Within HSE06, the (001) facet of BaCuSi (No. 198) (film thickness 9.8 Å) (remark: doubtful: it includes the strain energy of another functional's geometry) is found to have a surface energy γ of 0.72 J m⁻².
Within BLYP, the (100) surface of Ti2NbCN2 (I4mm) (4.6 Å film) (remark: doubtful: it includes the strain energy of another functional's geometry) is found to have a surface energy γ of 2.56 J m⁻².